{"compound": "MoCl4/Si-terminated Mo3Si(110) with an I precoverage of 5.9 nm⁻²", "system": "periodic surface cell of 1.35 square nanometres", "method": "rev-vdW-DF2", "remark": "a rough estimate, and no saddle", "barrier to passage of the molecule through the surface layer, measured from the gas phase [eV]": 0.48}
{"compound": "Al(C2H5)3 adsorbed on Al-terminated Al3Ta(110) precovered with 5.0 I per nm²", "system": "1.4 nm² cell", "method": "r2SCAN+rVV10//rev-vdW-DF2", "remark": "a rough estimate, and no saddle", "barrier to passage of the molecule through the surface layer, measured from the gas phase [eV]": 0.08}
{"compound": "adsorbed Rh(C2H4)2(acac) on rhodium (111) carrying 6.4 CH3/nm²", "system": "1.57 nm² cell, acac: acetylacetonate", "method": "rev-vdW-DF2", "remark": "a rough estimate, and no saddle; the path's top lies elsewhere", "barrier to passage of the molecule through the surface layer, measured from the gas phase [eV]": 0.67}